crystal	space group	system	functional	energy at which optical absorption first reaches 10 per micrometre [eV]	R(589 nm) [%]	real refractive index (589 nm)	optical extinction coefficient at a wavelength of 589 nm	real refractive index (193 nm)	optical extinction coefficient at a wavelength of 193 nm
MgCa<sub>3</sub>S<sub>4</sub>	Cmmm	-	mBJ	4.480	14.04	2.198	0.000	2.521	1.203
Pb<sub>3</sub>Te<sub>2</sub>Br<sub>2</sub>	C2/m	-0.75% equibiaxial strain in (001)	DFT (PBEsol)	1.702	49.11	4.972	1.848	1.120	1.179
HgCdAu<sub>4</sub>Br<sub>8</sub>	Amm2	with the lattice vectors of Ag<sub>4</sub>CdHgBr<sub>8</sub>	DFT (PBEsol)	2.886	20.04	2.612	0.138	1.780	1.241
HfBi<sub>2</sub>CaO<sub>6</sub>	P-6m2	-	HSE06 hybrid DFT	3.757	16.27	2.347	0.095	2.513	1.622